LC-ωPBE-D3(BJ)/SMD//B3LYP-D4 gives aqueous Si-Cl scission on post-halogen-etch Si (Si(SiH$_{3}$)$_{3}$-Cl cluster) with F⁻ as the attacking species (associative pathway, 2 additional explicit waters, etchant concentration 1 mol/L) (remark: this method missed its lab check; rough, as its top isn't a saddle) a free energy of activation ΔG$_{act}$ (25 °C, max. rise from reactants or any prior minimum) of 42.3 kJ/mol and a log10(k$_{Eyring}$/s⁻¹) per bond at 25 °C with 1 mol/L etchant of 5.4.